Computed values

- Nb5TaAs2P4 (Imm2, #44): PBEsol a-axis length 3.339 angstrom, unit-cell parameter b 3.371 angstrom, c-axis length 34.24 angstrom, mass per unit volume 7.922 g/cc, mean nearest-neighbor separation 2.530 angstrom, smallest first-neighbour distance of tantalum 2.522 angstrom
- In2TeS (Ima2), -1.2% biaxial strain in the (001) plane: PBEsol a-axis length 6.660 angstrom, unit-cell parameter b 8.030 angstrom, c-axis length 8.173 angstrom, mass per unit volume 5.916 g/cc, mean nearest-neighbor separation 2.782 angstrom, smallest first-neighbour distance of tellurium 2.817 angstrom